First-principles data

[DFT (PBEsol)] (010)-oriented orthorhombic CaClCs₂I₃ surface [#71], 12.1 Å thick film: VBM depth below vacuum = 5.6 eV
[hybrid DFT (HSE06)] monoclinic BiSbSc₂Te₆ [#6], freestanding sheet, 2-layer slab (remark: doubtful): VBM depth below vacuum = 6.1 eV
[r²SCAN+D3(BJ)] (110)-oriented tetragonal BeSb₂Sn surface [#122], 19.2 Å thick film: VBM depth below vacuum = 4.7 eV
[r²SCAN+rVV10] FeAsSe [P21/c], (100) surface, 10.7 Å film: VBM depth below vacuum = 5.1 eV
[rVV10] HfPtSe2Te2 [Cm], sheet, 1 layer (remark: doubtful): VBM depth below vacuum = 5.0 eV
[r²SCAN+D3(BJ)-ATM] RbNa2SbO4 [I-42m], (100) surface, 14.9 Å film: VBM depth below vacuum = 6.6 eV
[HISS+SOC] MgBiO3 [R-3], (11-20) surface, 11.1 Å film: VBM depth below vacuum = 7.0 eV
[WC] (010)-oriented monoclinic AlAsInP surface [#8], 10.2 Å thick film: VBM depth below vacuum = 5.2 eV
[DFT (PBEsol)] (110)-oriented monoclinic GeO₈SrV₂ surface [#12], 9.2 Å thick film: VBM depth below vacuum = 8.2 eV
[DFT (r2SCAN)] (010)-oriented orthorhombic O₄Sr₂Zr surface [#55], 15.3 Å thick film: VBM depth below vacuum = 4.5 eV
[DFT (PBEsol)] (100)-oriented tetragonal BeTe₄Zn₃ surface [#121], 14.9 Å thick film: VBM depth below vacuum = 5.5 eV
[PBEsol+SOC] (10-10)-oriented trigonal Cl₆PuRb₂ surface [#164], 12.5 Å thick film: VBM depth below vacuum = 5.1 eV
[HISS] Rb2K2BeAs2, (11-20) film, about 8 Å thick (on the ordered crystal's own axes): VBM depth below vacuum = 3.1 eV
[optB86b-vdW] HfSnPtSe6 [R3], sheet, 3 layers: VBM depth below vacuum = 5.9 eV
[DFT (LDA)] Ag2TeS [Cmc21], (100) surface, 4.4 Å film: VBM depth below vacuum = 5.1 eV
[DFT (PBEsol)] MgCd4SeTe4 [Cm], (010) surface, 9.1 Å film: VBM depth below vacuum = 5.5 eV
[HISS] BGa₄P₄Sb, slab cut parallel to the (11-20) plane, slab thickness of about 8 Å, surface indexed in the ordered cell (remark: doubtful: this k-mesh is coarse for a metal): VBM depth below vacuum = 5.3 eV
[DFT (PBEsol)] (001)-oriented monoclinic BiGdO₄ surface [#14], 11.6 Å thick film: VBM depth below vacuum = 5.9 eV
[DFT (r2SCAN)] BaLaNO [Pca21], (100) surface, 7.4 Å film: VBM depth below vacuum = 2.0 eV
[DFT (r2SCAN)] Sb2S2Te [R3m], sheet, 1 layer (remark: doubtful): VBM depth below vacuum = 5.1 eV
[DFT (PBEsol)] (001)-oriented monoclinic AlInTe₃ surface [#14], 11.1 Å thick film: VBM depth below vacuum = 5.1 eV
[rVV10] monoclinic HfSSe₃Zr [#8], freestanding sheet, 2-layer slab: VBM depth below vacuum = 5.8 eV
[hybrid DFT (HSE06)] (010)-oriented monoclinic HfMg₃N₆Ti₂ surface [#12], 9.2 Å thick film: VBM depth below vacuum = 5.0 eV
[hybrid DFT (HSE06)] (11-20)-oriented rhombohedral LuNaPo₂ surface [#166], 6.6 Å thick film: VBM depth below vacuum = 4.5 eV
[DFT (r2SCAN)] ScTe₄, slab cut parallel to the (100) plane, around 13 angstroms thick, outermost tellurium swapped out for selenium: VBM depth below vacuum = 5.6 eV
[DFT (PBEsol)] (110)-oriented orthorhombic CeSe₃Yb surface [#63], 3.8 Å thick film (remark: doubtful): VBM depth below vacuum = 5.0 eV
[DFT (PBEsol)] (010)-oriented monoclinic LaTe₄Tl₅ surface [#12], 6.9 Å thick film: VBM depth below vacuum = 4.2 eV
[hybrid DFT (HSE06)] zirconium trisulfide (ZrS₃), freestanding sheet: VBM depth below vacuum = 6.6 eV
[DFT (PBEsol)] (100)-oriented orthorhombic ordered MgS₀.₅Se₀.₅ surface [#59], 3.8 Å thick film: VBM depth below vacuum = 5.4 eV
[r²SCAN+D3(BJ)-ATM] (100)-oriented monoclinic HOSeY surface [#11], 20.6 Å thick film: VBM depth below vacuum = 5.4 eV
[MS-B86bl] BrH₃O, freestanding sheet (remark: doubtful): VBM depth below vacuum = 7.7 eV
[TM] In2Al3PAs4 [Cm], (010) surface, 4.1 Å film: VBM depth below vacuum = 5.6 eV